tetragonal Ba2Nb5O9(001)/cubic Gd2O3(110) stack by r2SCAN+rVV10 with HSE06 band edges (remark: this method failed a lab check: a barrier's change between two metals on one substrate; 4f levels left out) => Schottky barrier Φn 1.88 eV, Schottky barrier Φp 3.51 eV
monoclinic ZrTe3(001)/cubic AlSb(100) stack by r2SCAN+rVV10 with HSE06 band edges (remark: this method failed a lab check: a barrier's change between two metals on one substrate) => Schottky barrier Φn 1.35 eV, Schottky barrier Φp 0.203 eV
orthorhombic Pd7Se4(010)/cubic CaS(100) stack by r2SCAN+rVV10 with HSE06 band edges (remark: this method failed a lab check: a barrier's change between two metals on one substrate) => Schottky barrier Φn 1.65 eV, Schottky barrier Φp 1.74 eV
Tl(0001)/1L WSe2 by r2SCAN+rVV10 with HSE06 band edges (remark: this method failed a lab check: a barrier's change between two contacts, against spectra) => Schottky barrier Φn 0.397 eV, Schottky barrier Φp 1.35 eV
P21/m TaS3(10-2) on I4/mcm BaTe2(112) by r2SCAN+rVV10 with HSE06 band edges (remark: this method failed a lab check: a barrier's change between two metals on one substrate) => Schottky barrier Φn 1.04 eV, Schottky barrier Φp 0.0447 eV
Pnma Ni2Si(001) on R-3c InF3(10-14) by r2SCAN+rVV10 with HSE06 band edges (remark: this method failed a lab check: a barrier's change between two metals on one substrate) => Schottky barrier Φn 1.70 eV, Schottky barrier Φp 4.74 eV
Fm-3m TaN(100) on Fm-3m Xe(100) by r2SCAN+rVV10 with HSE06 band edges (remark: this method failed a lab check: a barrier's change between two metals on one substrate) => Schottky barrier Φn 1.42 eV, Schottky barrier Φp 5.55 eV
Ccce AuSn4(010) on P-4m2 CdZnTe2(100) [zincblende (110)] by r2SCAN+rVV10 with HSE06 band edges (remark: this method failed a lab check: a barrier's change between two metals on one substrate) => Schottky barrier Φn 0.862 eV, Schottky barrier Φp 0.667 eV
Fm-3m Pt(110) on P63mc CdBr2(0001) [4H polytype] by r2SCAN+rVV10 with HSE06 band edges (remark: this method failed a lab check: a barrier's change between two metals on one substrate) => Schottky barrier Φn 0.491 eV, Schottky barrier Φp 3.40 eV
hexagonal MoP(10-11)/cubic SrS(100) stack by r2SCAN+rVV10 with HSE06 band edges (remark: this method failed a lab check: a barrier's change between two metals on one substrate) => Schottky barrier Φn 0.818 eV, Schottky barrier Φp 2.60 eV
cubic Cu(110)/cubic Rb2TeCl6(110) stack by r2SCAN+rVV10 with HSE06 band edges (remark: this method failed a lab check: a barrier's change between two metals on one substrate) => Schottky barrier Φn 0.0784 eV, Schottky barrier Φp 3.00 eV
cubic TiW(111) [bcc (111)]/cubic Li3Sb(111) stack by r2SCAN+rVV10 with HSE06 band edges (remark: this method failed a lab check: a barrier's change between two metals on one substrate) => Schottky barrier Φn 1.04 eV, Schottky barrier Φp -0.0130 eV
I4/mmm In(001) on P212121 KAs(001) by r2SCAN+rVV10 with HSE06 band edges (remark: this method failed a lab check: a barrier's change between two metals on one substrate) => Schottky barrier Φn 0.996 eV, Schottky barrier Φp 0.350 eV
tetragonal In(110)/cubic GaAs(110) stack by r2SCAN+rVV10 with HSE06 band edges (remark: this method failed a lab check: a barrier's change between two metals on one substrate) => Schottky barrier Φn 0.877 eV, Schottky barrier Φp 0.429 eV [experiment: In on GaAs: Schottky barrier for electrons = 0.82 eV (300 K, n-type), Schottky barrier for holes = 0.55 eV (single crystal, (110) face, in situ cleaved, p-type, UPS)]
Ag on BP(001) by r2SCAN with HSE06 band edges (remark: this method failed a lab check: a barrier's change between two contacts on one III–V crystal; this method failed a lab check: a barrier's change between two nitrides or other such compounds on Si or Ge) => Schottky barrier Φn 1.27 eV, Schottky barrier Φp 0.680 eV
P63/mmc V2GaC(0001) on Pna21 ZnSiN2(120) by r2SCAN+rVV10 with HSE06 band edges (remark: this method failed a lab check: a barrier's change between two metals on one substrate) => Schottky barrier Φn 1.98 eV, Schottky barrier Φp 2.90 eV
P63/mmc NiAs(10-11) on P63mc AlN(10-10), fit 2 by r2SCAN+rVV10 with HSE06 band edges (remark: this method failed a lab check: a barrier's change between two metals on one substrate) => Schottky barrier Φn 3.00 eV, Schottky barrier Φp 2.65 eV
Ag(110)/1L SnSe by r2SCAN+rVV10 with HSE06 band edges (remark: this method failed a lab check: a barrier's change between two contacts, against spectra) => Schottky barrier Φn 0.598 eV, Schottky barrier Φp 0.947 eV
TaSi2 on GaP(110) by r2SCAN with HSE06 band edges (remark: this method failed a lab check: a barrier's change between two contacts on one III–V crystal; this method failed a lab check: a barrier's change between two nitrides or other such compounds on Si or Ge) => Schottky barrier Φn 1.08 eV, Schottky barrier Φp 1.15 eV
Nb2CS2/1L ZrSe2 by r2SCAN+rVV10 with HSE06 band edges (remark: this method failed a lab check: a barrier's change between two contacts, against spectra) => Schottky barrier Φn 0.732 eV, Schottky barrier Φp 0.310 eV
P-3m1 Ag2F(01-11) on Fm-3m NaCl(100) by r2SCAN+rVV10 with HSE06 band edges (remark: this method failed a lab check: a barrier's change between two metals on one substrate) => Schottky barrier Φn 3.17 eV, Schottky barrier Φp 3.51 eV
Fm-3m Al(110) on Fddd Sc2Se3(001) by r2SCAN+rVV10 with HSE06 band edges (remark: this method failed a lab check: a barrier's change between two metals on one substrate) => Schottky barrier Φn 0.231 eV, Schottky barrier Φp 1.02 eV
orthorhombic Cr3C(011)/hexagonal AlN(11-20) stack, lattice match 2 by r2SCAN+rVV10 with HSE06 band edges (remark: this method failed a lab check: a barrier's change between two metals on one substrate) => Schottky barrier Φn 2.50 eV, Schottky barrier Φp 3.14 eV
rhombohedral PdCoO2(01-12)/rhombohedral CuAlO2(01-12) stack by r2SCAN+rVV10 with HSE06 band edges (remark: this method failed a lab check: a barrier's change between two metals on one substrate) => Schottky barrier Φn 2.16 eV, Schottky barrier Φp 1.34 eV